First-principles data

β-nickel monoaluminide by PBE → density of states within about 0.2 eV of the Fermi level 0.418 states/eV per atom, mean Fermi velocity 7.291 10⁵ m/s
Rh$_{3}$Ge$_{2}$Se$_{2}$ (R-3m) by r2SCAN → density of states within about 0.2 eV of the Fermi level 0.370 states/eV per atom, shear modulus (Hill average) 57.91 GPa, Young's modulus (Hill average) 149.5 GPa, elastic constant C11 198.5 GPa, elastic constant C12 76.79 GPa, elastic constant C13 75.99 GPa
SbBN$_{2}$ (Pmma) by rev-vdW-DF2 → density of states within about 0.2 eV of the Fermi level 0.459 states/eV per atom
Zr$_{2}$V$_{3}$C$_{2}$N$_{3}$ (I4mm) by LDA → density of states within about 0.2 eV of the Fermi level 0.697 states/eV per atom
NaSr$_{2}$CBr (P4mm), +1.5% uniaxial strain along [100] by SCAN → density of states within about 0.2 eV of the Fermi level 0.211 states/eV per atom
Sn2O (I41/amd), on the lattice of Sn2N by PBEsol → density of states within about 0.2 eV of the Fermi level 0.263 states/eV per atom
Ti$_{2}$CdP$_{2}$ (P4mm), at 10 GPa by PBEsol → density of states within about 0.2 eV of the Fermi level 0.875 states/eV per atom
Sc$_{2}$AlGaSb$_{4}$ (P4/mmm) by PBEsol → density of states within about 0.2 eV of the Fermi level 0.509 states/eV per atom
TaV$_{2}$ Laves phase, on the lattice of HfV2 by LDA → density of states within about 0.2 eV of the Fermi level 1.421 states/eV per atom
CaIn2Si2 (P4mm) by PBEsol (remark: doubtful) → density of states within about 0.2 eV of the Fermi level 0.148 states/eV per atom
MnCo$_{4}$Ni$_{3}$ (P-4m2), +1% uniaxial strain along [001] by PBEsol → density of states within about 0.2 eV of the Fermi level 1.112 states/eV per atom, spin polarisation near the Fermi level -47.31 %, largest spin moment on one atom 2.931 μB
CaGaN (P4/nmm), -0.8% biaxial strain in the (001) plane by PBE → density of states within about 0.2 eV of the Fermi level 0.146 states/eV per atom
Fe$_{2}$Co$_{3}$Ni$_{3}$ (R-3m) by PBEsol → density of states within about 0.2 eV of the Fermi level 1.425 states/eV per atom, spin polarisation near the Fermi level -77.26 %, largest spin moment on one atom 2.615 μB
NbTaMo$_{2}$ (P4/mmm) by PBE → density of states within about 0.2 eV of the Fermi level 0.575 states/eV per atom, mean Fermi velocity 7.498 10⁵ m/s
PtNiCu$_{2}$Al$_{4}$ (Pmmm), -1% biaxial strain in the (001) plane by PBE → density of states within about 0.2 eV of the Fermi level 0.249 states/eV per atom, energy relative to the unstrained cell 0.748 meV/atom, mean in-plane stress, positive in tension -0.946 GPa
TiTaAl6 (Cmmm), -1.5% biaxial strain in the (001) plane by PBE → density of states within about 0.2 eV of the Fermi level 0.285 states/eV per atom